First-principles data

Crystal & System & Method & Remark & BE(Zn 2p3/2) relative to E$_{vac}$ of the surface prior to adsorption (single-line experimental calibration) [eV] \\
\hline
hydroxyl-covered wurtzite-type ZnO(0001) bearing 5.6 bridge-bonded OH groups per square nanometer & surface Zn atom (bonded to 3 O, and to N of the adsorbate; 1.1 Å below the adsorbate-free surface's top heavy atom) beside the adsorbed product of the step O-Sn(NMe2)3* + H2O → O-Sn(NMe2)2(OH)* + HNMe2 (earlier: Sn(NMe2)4 binds at O-H and loses NMe2 as HNMe2), coverage 0.92 per nm² & PBEsol ΔSCF on r2SCAN+rVV10 geometries & its lab check passed, but had no case like this; the slab has an unscreened polarization field; the slab's own field lowers the top's lines by roughly 0.2 eV against the substrate's; its calibration, in a metal, may not carry over; the product may have lower forms & 1024.29 \\